Computed values

| formula | space group | case | theory | result |
|---|---|---|---|---|
| Zn2SSe | P3m1, trigonal | +1.6% biaxial strain in the (0001) plane | r2SCAN | strain perpendicular to the (0001) plane -0.905 % |
| In6As5Sb | Pm | +1.5% shear strain between [010] and [100] | PET-MAD-S 1.6 (machine-learned potential) | strain energy E_s 0.517 meV/atom; shear stress τ 0.384 GPa |